Computed values

When CHC adsorbed on Ni/Si-terminated NiSi(111) precovered with 13.0 O per nm² (1.16 nm² cell) is calculated with rev-vdW-DF2 (remark: the surface itself rearranges; the layer rearranges into a lower form than its reference; the layer has a lower arrangement that the search missed; may include a further rebuilding of the surface), the nearest surface Si distance from adsorbate C is 1.85 Å, the nearest surface Ni distance from adsorbate C is 2.12 Å, the C-C bond length of the adsorbed species is 1.42 Å and the d(C–H) in the adsorbate is 1.11 Å.

We ran rev-vdW-DF2 on CH2CO on MnP-type RhSi(011) (axes b < a < c), Si termination, precovered with 15.2 Si per nm² (1.58 nm² cell) and found that its nearest surface Si distance from adsorbate C is 1.91 Å, its nearest surface Si distance from adsorbate O is 1.69 Å, its d(C–H) in the adsorbate is 1.09 Å, its C-C bond length of the adsorbed species is 1.34 Å and its d(C–O) in the adsorbate is 1.39 Å.